HSE06+SOC run on LaMoN3 (R3c, rhombohedral), conduction electrons finished: Seebeck coefficient at 600 K (doping 1e+18 per cm³) = -719 μV/K, Seebeck coefficient at 600 K (doping 1e+19 per cm³) = -521 μV/K, Seebeck coefficient at 600 K (doping 1e+20 per cm³) = -325 μV/K, Seebeck coefficient at 600 K (doping 1e+21 per cm³) = -150 μV/K
HSE06+SOC run on SrZn(CN2)2 (Cmcm), holes finished: Seebeck coefficient at 300 K (doping 1e+18 per cm³) = 596 μV/K, Seebeck coefficient at 300 K (doping 1e+19 per cm³) = 398 μV/K, Seebeck coefficient at 300 K (doping 1e+20 per cm³) = 207 μV/K, Seebeck coefficient at 300 K (doping 1e+21 per cm³) = 66 μV/K